Calculated properties

NbPt2Zn3 in P4/mmm; DFT (r2SCAN); density of electronic states g(E) within roughly 0.2 eV on either side of the Fermi level 0.296 states/eV per atom; orientationally averaged unscreened plasma frequency 4.849 eV; in-plane Drude plasma frequency 5.022 eV; Drude plasma energy ħω_p along the c axis 4.484 eV; ⟨ρλ⟩ (orientational average) 16.34 10⁻¹⁶ Ω m²; in-plane ρλ product 14.92 10⁻¹⁶ Ω m²
InLuScZn in I4/mmm, +3% (110) biaxial strain; optB88-vdW; density of electronic states g(E) within roughly 0.2 eV on either side of the Fermi level 0.797 states/eV per atom
CN₃Nb₄ in Cmm2; revTPSS; density of electronic states g(E) within roughly 0.2 eV on either side of the Fermi level 0.407 states/eV per atom
MnTa₂Ti₃ in R-3m; hybrid DFT (HSE06); density of electronic states g(E) within roughly 0.2 eV on either side of the Fermi level 0.647 states/eV per atom
Ag₂BaCaCu₂ in P-3m1; WC; density of electronic states g(E) within roughly 0.2 eV on either side of the Fermi level 0.371 states/eV per atom
C₄GeHf₂Si₃ in R3m, under 6 GPa pressure; LAK; density of electronic states g(E) within roughly 0.2 eV on either side of the Fermi level 0.272 states/eV per atom
Ge₃HfPt₂ in Pm; MS-PBEl; density of electronic states g(E) within roughly 0.2 eV on either side of the Fermi level 0.553 states/eV per atom
Cu₂V₃ in I4/mmm, under 6 GPa pressure; HISS; density of electronic states g(E) within roughly 0.2 eV on either side of the Fermi level 0.470 states/eV per atom
Ba2Zn in Amm2, on the lattice of Ba2Au; DFT (PBEsol); density of electronic states g(E) within roughly 0.2 eV on either side of the Fermi level 0.923 states/eV per atom; mean Fermi velocity ⟨vF⟩ 2.573 10⁵ m/s; orientationally averaged unscreened plasma frequency 2.166 eV; ⟨ρλ⟩ (orientational average) 33.55 10⁻¹⁶ Ω m²
ZnPbSn2Te4 in P2/m; DFT (PBEsol); density of electronic states g(E) within roughly 0.2 eV on either side of the Fermi level 0.198 states/eV per atom; Voigt–Reuss–Hill shear modulus 21.10 GPa; polycrystalline Young's modulus (Hill) 55.28 GPa; Poisson's ratio νH in the Hill approximation 0.310; isotropic aggregate VP 3.269 km s⁻¹; transverse wave speed cT in a polycrystalline solid 1.714 km s⁻¹
BaAuCdGe2 in I-4m2; DFT (PBEsol); density of electronic states g(E) within roughly 0.2 eV on either side of the Fermi level 0.270 states/eV per atom; Voigt–Reuss–Hill shear modulus 33.05 GPa; polycrystalline Young's modulus (Hill) 84.97 GPa; elastic stiffness coefficient c11 110.4 GPa; elastic stiffness coefficient c12 33.01 GPa; elastic stiffness coefficient c13 52.20 GPa
TiNb2N3 in Cm; DFT (PBEsol); density of electronic states g(E) within roughly 0.2 eV on either side of the Fermi level 0.512 states/eV per atom; Voigt–Reuss–Hill shear modulus 203.3 GPa; polycrystalline Young's modulus (Hill) 502.0 GPa; orientationally averaged unscreened plasma frequency 3.189 eV; ⟨ρλ⟩ (orientational average) 14.86 10⁻¹⁶ Ω m²; Poisson's ratio νH in the Hill approximation 0.234
InNY₃ in Pm-3m, +0.75% (001) biaxial strain; DFT (r2SCAN); density of electronic states g(E) within roughly 0.2 eV on either side of the Fermi level 0.403 states/eV per atom; orientationally averaged unscreened plasma frequency 3.112 eV; in-plane Drude plasma frequency 3.124 eV; Drude plasma energy ħω_p along the c axis 3.088 eV; ⟨ρλ⟩ (orientational average) 23.17 10⁻¹⁶ Ω m²; in-plane ρλ product 22.99 10⁻¹⁶ Ω m²
FeGeLa₃ in P4mm; r2SCAN+rVV10; density of electronic states g(E) within roughly 0.2 eV on either side of the Fermi level 0.457 states/eV per atom
Ga₅Mg in P-62m; hybrid DFT (HSE06) (remark: doubtful); density of electronic states g(E) within roughly 0.2 eV on either side of the Fermi level 0.384 states/eV per atom
Ba₂CoGa in R3m; DFT (LDA); density of electronic states g(E) within roughly 0.2 eV on either side of the Fermi level 1.101 states/eV per atom
CrMn2Ru in Fm-3m, on the lattice of CrMn2Ni; PBEsol+SOC (remark: doubtful: a control may not isolate what it is meant to, or may not be quite as described); density of electronic states g(E) within roughly 0.2 eV on either side of the Fermi level 0.734 states/eV per atom; largest local spin magnetic moment μ_spin 2.925 Bohr magnetons; maximum on-site orbital magnetic moment (absolute value) 0.028 Bohr magnetons
NbWMoC3 in Cm; optB88-vdW; density of electronic states g(E) within roughly 0.2 eV on either side of the Fermi level 0.487 states/eV per atom
GaTi₅ in Cmmm, +3% [001] uniaxial strain, lateral dimensions fixed; DFT (r2SCAN); density of electronic states g(E) within roughly 0.2 eV on either side of the Fermi level 1.253 states/eV per atom
Al₂As₄In₃N in R3m; SCAN+rVV10; density of electronic states g(E) within roughly 0.2 eV on either side of the Fermi level 0.056 states/eV per atom
Al₃IrRu₄Ti₂ in P4mm; MVS; density of electronic states g(E) within roughly 0.2 eV on either side of the Fermi level 0.450 states/eV per atom
ordered Ba₀.₅Sr₀.₅Zn in P4/mmm; hybrid DFT (HSE06); density of electronic states g(E) within roughly 0.2 eV on either side of the Fermi level 0.645 states/eV per atom; mean Fermi velocity ⟨vF⟩ 5.336 10⁵ m/s
CaMg₂Pt₂ in I4/mmm; DFT (r2SCAN); density of electronic states g(E) within roughly 0.2 eV on either side of the Fermi level 0.339 states/eV per atom; orientationally averaged unscreened plasma frequency 5.418 eV; in-plane Drude plasma frequency 4.390 eV; Drude plasma energy ħω_p along the c axis 7.037 eV; ⟨ρλ⟩ (orientational average) 14.66 10⁻¹⁶ Ω m²; in-plane ρλ product 21.97 10⁻¹⁶ Ω m²
MnIrO3 in R-3; vdW-DF-cx (remark: not the ground state); density of electronic states g(E) within roughly 0.2 eV on either side of the Fermi level 0.830 states/eV per atom; largest local spin magnetic moment μ_spin 3.843 Bohr magnetons
HfS₅SeTi₂ in P3m1; DFT (LDA); density of electronic states g(E) within roughly 0.2 eV on either side of the Fermi level 0.176 states/eV per atom
GeInN₂V₄ in P-6m2; DFT (LDA); density of electronic states g(E) within roughly 0.2 eV on either side of the Fermi level 0.839 states/eV per atom
NbZr2TiN4 in Pmm2, on the lattice of HfZr2TiN4; vdW-DF2; density of electronic states g(E) within roughly 0.2 eV on either side of the Fermi level 0.396 states/eV per atom
ordered Sn₀.₅Ge₁.₅C in P3m1, +0.8% (0001) biaxial strain; DFT (LDA); density of electronic states g(E) within roughly 0.2 eV on either side of the Fermi level 0.115 states/eV per atom
FeOSc₃ in Pm-3m; WC; density of electronic states g(E) within roughly 0.2 eV on either side of the Fermi level 1.190 states/eV per atom; electron spin polarization in an energy window around EF 18.05 %; largest local spin magnetic moment μ_spin 2.371 Bohr magnetons
CuV₂ in Fmmm, constrained to the V₂Pd lattice; DFT (LDA); density of electronic states g(E) within roughly 0.2 eV on either side of the Fermi level 1.011 states/eV per atom; mean Fermi velocity ⟨vF⟩ 2.909 10⁵ m/s
PSi₂Ti₆ in P-62m; DFT (r2SCAN); density of electronic states g(E) within roughly 0.2 eV on either side of the Fermi level 0.369 states/eV per atom
Ag₃AuIn₂ in Amm2; hybrid DFT (HSE06); density of electronic states g(E) within roughly 0.2 eV on either side of the Fermi level 0.271 states/eV per atom